DFT results

crystal, symmetry, system, theory, remark, result
an extra Sn atom in amorphous In2O3, -, Fermi level at mid-gap, DD-PBE0 on r2SCAN geometries, "not checked against measurements; a learned potential made the glass; the cell was lower at charge +3, which isn't counted", preferred charge state 4 e
amorphous In-Ga oxide (In:Ga = 1:5), -, "O atom (bonded to 1 In and 3 Ga; 3.20 Å from the defect) at interstitial H (charge +1; as a hydroxyl; nearest metals Ga at 2.5 Å, In at 2.6 Å, Ga at 2.6 Å, Ga at 2.7 Å and In at 2.8 Å)", LAK on r2SCAN geometries, such values missed their lab check; a learned potential made the glass, C_Q(¹⁷O) 4.99 MHz
bare Au(111), -, "ordered monolayer of the carboxylic acid C7H5F9O2 (R-COOH → RCOO* + ½ H2, R = 1H,1H,2H,2H-perfluorohexyl), 2.29 molecules per nm², 1 per cell", optB88-vdW on rev-vdW-DF2 geometries, not checked against measurements; noisy by about 0.05 eV; without the herringbone reconstruction, substrate workfunction (WF) before SAM deposition 5.50 eV
4-atom niobium cluster supported on bare β-Si3N4(0001), -, "most favorable adsorption geometry found, cluster unreacted with the surface", GGA-PBEsol, "the same calculation in r2SCAN+rVV10 missed its lab check; an atom lies within the surface; the surface is metastable, as it has a lower form", per-atom energy with the bulk metal as zero 0.12 eV
polar orthorhombic HfO2, "Pca2_1, #29", "carbon-on-oxygen substitution adjacent to a carbon-on-oxygen substitution (C_O–C_O), charge -1, spin 1/2, on the O site with 4 Hf at a mean 2.18 Å and the O site with 4 Hf at a mean 2.18 Å, about C1 symmetry, nucleus: O with 4 Hf at 2.12 to 2.22 Å, 2.83 Å from the atom with the most spin", DD-PBE0 on HSE06 geometries, the electron may be partly the host's own, a_iso(¹⁷O) -6.34 MHz; ¹⁷O anisotropic HFCC A_aniso (A∥ = A_iso + 2A_aniso) -1.62 MHz; ¹⁷O NQCC -1.41 MHz; N↑ − N↓ in the atom's Voronoi cell 0.011 electrons
elementary step HCOOH* → CHOH* + O* on the Ru(10-15) surface precovered by 1.2 chd nm⁻², -, "1.69 nm² cell, chd: 1,3-cyclohexadiene", RPBE//rev-vdW-DF2, any barrier to entering the layer is left out, transition-state energy referenced to the vapor-phase reactant 0.38 eV
clean (2×2)-reconstructed GaAs(111)A surface, -, "reaction PH2C(CH3)3(g) → PHC(CH3)3* + H* (dissociative adsorption; PHC(CH3)3 goes to the Ga atom and H to the As atom) at two bonded surface atoms (bare Ga and bare As), slab model with a 1.66 nm² lateral cell", ωB97M-V//r2SCAN+rVV10, not checked against measurements, E_ads of the unreacted molecule (negative = bound) -0.90 eV; reaction energy relative to the separated reactants -0.42 eV
"In-Ga-Zn oxide (amorphous, 2:1:3 metal atomic ratio)", -, "O atom (bonded to 1 In, 1 Ga and 2 Zn; 2.50 Å from the defect) at an O vacancy holding two H (charge +2; as one H on metal and a hydroxyl; the missing O was bonded to 3 In and 1 Zn; nearest metals In at 2.1 Å, In at 2.1 Å, Zn at 2.5 Å, In at 2.6 Å and Zn at 3.2 Å)", LAK on r2SCAN geometries, such values missed their lab check; a learned potential made the glass, C_Q(¹⁷O) -1.86 MHz